First-principles data

trigonal PtSi2P4 [#147] by r²SCAN+rVV10 => volume 18.8 Å³ per atom
orthorhombic LaRhS3 [#62] by G0W0 with spin-orbit coupling => calculated band gap 1.38 eV
WBeB [P63/mmc] by r2SCAN meta-GGA => shear modulus 229.8 GPa, Young's modulus 544 GPa
InZr3N5 [Cm] by r2SCAN meta-GGA => volume 13.5 Å³ per atom
cubic NiPd6In [#225] by r2SCAN meta-GGA => bulk modulus 170 GPa
monoclinic Ti3AuSb5 [#11] by r²SCAN+rVV10 => largest atomic moment 0.58 μB, magnetisation 0.00 T, size of the spin polarisation at Fermi level 0.00 %, lead of parallel spins over the best other order -9 meV per magnetic atom
tetragonal Mg2SiSe4(123) surface [#82] by r²SCAN+rVV10 => surface energy 0.70 J/m²
NiPd3S [R-3c] by a learned potential, on a structure that the potential relaxed and DFT didn't => volume by a learned potential, on a structure that it relaxed and DFT didn't 13.42 Å³ per atom, formation energy by a learned potential, on a structure that it relaxed and DFT didn't -0.216 eV per atom, energy above rivals by a learned potential, on a structure that it relaxed and DFT didn't 16 meV per atom
orthorhombic Ni4Pd13Sn3 [#74] by r2SCAN meta-GGA => calculated band gap 0.00 eV
rhombohedral Ga3SbTe3 [#160] by r²SCAN+rVV10 => bulk modulus 41 GPa
triclinic LaMnRhO4 [#2] by r²SCAN+U => formation energy -2.32 eV per atom
Cd2AlSbSe2 [R3m] by r²SCAN+rVV10 => shear modulus 20 GPa, Young's modulus 52 GPa
tetragonal CsAgF4 [#140] by r2SCAN meta-GGA => density 4.23 g/cm³, energy above competing phases 26 meV/atom, cohesive energy 3.07 eV/atom
tetragonal CrCoIrPdPtZn3 [#99] by r2SCAN meta-GGA => formation energy -0.29 eV per atom
tetragonal OsB(112) surface [#109] by r2SCAN meta-GGA => surface energy 3.13 J/m²
tetragonal CaTi4O9 [#85] by r2SCAN meta-GGA => density 3.66 g/cm³, energy above competing phases 114 meV/atom, cohesive energy 6.57 eV/atom